1. OH-terminated wurtzite ZnO(0001) with a bridging hydroxyl density of 5.6 nm⁻², reaction MoCl5 → MoCl4* + Cl* at a full inhibitor layer of aniline (bound by aniline + OH* → C6H6N* + H2O; 4.9 per nm²), less one molecule per cell,, supercell area 1.44 nm², p_gas = 10 Pa: transition-state theory on r2SCAN+rVV10 (remark: not checked against measurements; from a constrained structure, not a true saddle; the adsorbed precursor is ionized, so this holds only at about one per cell; the inhibitors move aside, over an unknown barrier; the polar slab has an unscreened field; the top may be a constrained point on the way into the layer; the top of the way in, as none of the reaction's own was located; with estimated vibrations) activation energy of the reaction from the adsorbed state, from the local Arrhenius slope at 400 °C 0.27 eV, log10 of the frequency factor for reaction of the adsorbed molecule in s⁻¹ at 400 °C 12.2, log10 of the first-order rate constant for reaction of the adsorbed species, in s⁻¹, at 400 °C 10.2, base-10 logarithm of the per-site forward rate in s⁻¹ at 400 °C, assuming no reverse reaction 3.7